First-principles data

Formula	Symmetry	Case	Functional	Result	measured
monoclinic ordered Mg0.5Zn0.5Cl2	P2/m	-	PBE+D3(BJ)	unit cell dimension a 5.818 angstrom; lattice constant b 3.584 angstrom; unit-cell edge length c 6.203 angstrom; ρ 2.971 g cm⁻³; average nearest-neighbor distance 2.479 angstrom; ∠(a, c) of the conventional cell 90.11 °	-
tetragonal NbP (niobium phosphide)	I4_1md	-	DFT (PBEsol)	unit cell dimension a 3.317 angstrom; unit-cell edge length c 11.30 angstrom; ρ 6.616 g cm⁻³; average nearest-neighbor distance 2.518 angstrom; min. internuclear distance 2.518 angstrom	a = 3.34, c = 11.408 Å (β), density 6.5 g/cm³ (tetragonal, 298 K)
MgZnSi2N4	P21	C substituting for N (site 4 of 4), 6.25% C	DFT (PBE)	unit cell dimension a 5.296 angstrom; lattice constant b 5.100 angstrom; unit-cell edge length c 6.408 angstrom; average distance from the impurity site to the 2 nearest atoms 1.821 angstrom; ΔV_atom/V_atom 1.088 %	-
Sn3GeO8	P2/m	Ga substituting for Sn (site 2 of 2), 1 in 6	DFT (PBEsol)	unit cell dimension a 4.660 angstrom; lattice constant b 3.111 angstrom; unit-cell edge length c 9.359 angstrom; average distance from the impurity site to the 6 nearest atoms 1.990 angstrom; ΔV_atom/V_atom -1.664 %	-
rhombohedral ordered Li3Cd0.5Zn0.5	R-3m	Mn_Li (next to 1 Cd, 10 Li and 3 Zn), 1 in 24	DFT (PBEsol)	unit cell dimension a 4.533 angstrom; unit-cell edge length c 22.28 angstrom; average distance from the impurity site to the 14 nearest atoms 2.904 angstrom; ΔV_atom/V_atom -1.518 %	-
Sn2Cu5Te7	C2	In substituting for Cu (site 2 of 3), 10% In	DFT (PBEsol)	unit cell dimension a 13.61 angstrom; lattice constant b 6.077 angstrom; unit-cell edge length c 9.657 angstrom; average distance from the impurity site to the 4 nearest atoms 2.820 angstrom; ΔV_atom/V_atom 3.442 %	-
cubic NaH (sodium hydride)	Fm-3m	-	DFT (PBE)	unit cell dimension a 4.834 angstrom; ρ 1.411 g cm⁻³; average nearest-neighbor distance 2.417 angstrom; average distance from Na to its 6 nearest neighbors 2.417 angstrom	a = 4.89 Å (rock salt), density 1.396 g/cm³ (rock-salt)
Na4HgP2	R-3m	Se substituting for P, 1 in 8	DFT (r2SCAN)	unit cell dimension a 4.942 angstrom; unit-cell edge length c 25.72 angstrom; mean shortest interatomic distance from the doping site 2.558 angstrom; ΔV_atom/V_atom -0.178 %	-
W4S7Te	Cm	-	PBE+D3(BJ)	unit cell dimension a 11.05 angstrom; lattice constant b 6.383 angstrom; unit-cell edge length c 6.533 angstrom; ρ 8.152 g cm⁻³; average nearest-neighbor distance 2.433 angstrom; ∠(a, c) of the conventional cell 106.1 °	-
rhombohedral molybdenum diboride	-	-	DFT (PBEsol)	unit cell dimension a 3.003 angstrom; unit-cell edge length c 20.80 angstrom; ρ 7.212 g cm⁻³; average nearest-neighbor distance 1.931 angstrom; min. internuclear distance 1.734 angstrom	a = 3.015, c = 20.971 Å, density 7.12 g/cm³ (rhomb)
tetragonal cesium superoxide	-	Ba_Cs, 1 in 8	DFT (PBE)	unit cell dimension a 4.378 angstrom; unit-cell edge length c 7.244 angstrom; average distance from the impurity site to the 10 nearest atoms 2.830 angstrom; ΔV_atom/V_atom -5.164 %	-
hexagonal ordered AlSe0.5S0.5	P-6m2	-	PBE+D3(BJ)	unit cell dimension a 3.639 angstrom; unit-cell edge length c 16.07 angstrom	-